Calculated properties

When orthorhombic Cu₂AgSr₃O₆ [#63] (gap: own, wavelength: 589, thickness: 50) is calculated with r2SCAN+U, the theoretical blueshift of the optical absorption onset from the electronic band gap is 0.06 eV, the theoretical Kane energy E_P of the lowest direct interband transition is 0.00 eV, the n(589 nm) is 0.83 and the birefringence (λ = 589 nm) is 2.583.
We ran an independent-particle absorption spectrum (r2SCAN, shifted to HSE06's gap) on rhombohedral NbTiCd₂O₆ [#148] and found that its theoretical blueshift of the optical absorption onset from the electronic band gap is 0.07 eV, its birefringence (λ = 589 nm) is 0.008 and its n(589 nm) is 2.25.
When monoclinic HgMg₂Te₃ [#9] is calculated with an independent-particle absorption spectrum (r2SCAN+rVV10, shifted to HSE06's gap), the theoretical blueshift of the optical absorption onset from the electronic band gap is 0.03 eV, the birefringence (λ = 589 nm) is 0.102 and the n(589 nm) is 3.02.
When tetragonal Ga₂Se₅ [#87] is calculated with an independent-particle absorption spectrum (r2SCAN, shifted to HSE06's gap), the theoretical blueshift of the optical absorption onset from the electronic band gap is 0.12 eV, the birefringence (λ = 589 nm) is 1.333 and the n(589 nm) is 3.95.